We ran hybrid DFT (HSE06) on Hf on Ga's site near the interface of amorphous Al2O3 on β-Ga2O3(-201) (β-Ga₂O₃, d = 2.3 Å from interface 1) (remark: one site in one model; shallow levels aren't counted) and found that its stable charge across the gap of β-Ga2O3 is 1 e.